Simulation summary

Calculations on Au substituting for Al in rhombohedral BiAlO3 in R3c (1 in 8) with DFT-r2SCAN yield a lattice parameter along the a axis of 5.454 Å, a c lattice constant of 13.48 Å, a mean distance between the dopant and its 6 nearest neighbours of 2.151 Å and a volume change per atom of 4.015 %.

With MACE-MPA-0 (machine-learned potential), we obtain for a neutral Mg vacancy in MgRuCo2C in P4/mmm (30-atom cell, from the pure elements) a defect formation enthalpy ΔHf of 2.57 eV.

With DFT-PBEsol, we obtain for Nb2Au3 in I4/mmm (remark: without LO-TO splitting) a top zone-centre optical mode of 204 cm-1.

With DFT-r2SCAN, we obtain for a neutral vacant phosphorus site (Vac_P) (site 4 of 7) in InGaAl5P7 in R3m (periodic cell with 42 atoms) an average displacement of first-nearest-neighbor atoms away from the defect site of -0.178 Å and a maximum host-atom displacement of 0.356 Å.